Calculated properties

According to HSE06@PBE, ordered W0.5Mo0.5O3 [No. 38] has a calculated bandgap of 1.8 eV.
According to GGA-PBEsol, an In_Si center in MgZnSiO4 [No. 74] (1 in 8) (remark: doubtful) has a substitution energy of 4.6 eV.
According to revPBE, a sheet of HfTe2 [P-3m1] (5 layers) has a work function of 4.6 eV.
According to PBE+D3(BJ), the (0001) surface of CO2 [P3121] (7.7 Å film) has an ionization energy of 9.2 eV.
At the GGA-PBE level, a (010)-oriented B27 titanium monosilicide surface (3.6 Å film) (remark: doubtful) shows a work function of 4.3 eV.
According to AM05, a neutral Be vacancy (site 1 of 10) in Be24HfMn [C2/m] (26-atom cell) has a density of states N(E) averaged over approximately EF ± 0.4 eV of 0.253 states/eV per atom, a spin polarization near EF of 2.16 %, a total spin moment per cell of 2.507 Bohr magnetons and a highest spin magnetic moment among all atomic sites of 2.534 Bohr magnetons.
According to PW91, a neutral V_P center (site 4 of 6) in triclinic ruthenium tetraphosphide (30-atom cell) (remark: doubtful) has a total spin moment per cell of 0.107 Bohr magnetons and a highest spin magnetic moment among all atomic sites of 0.044 Bohr magnetons.
According to SCAN, a (10-11)-oriented hcp copper surface [No. 194] (7.9 Å film) has a work function of 4.7 eV. As measured, Cu (Fm-3m) has a work function of 4.5 eV (approximate).